DFT results

Q: What does r2SCAN+U+rVV10 give for CaCoCl$_{4}$ (Cmcm)?
A: The effective hole mass parallel to a is 2.7 m0 and the effective mass of holes in the c direction is 4.8 m0.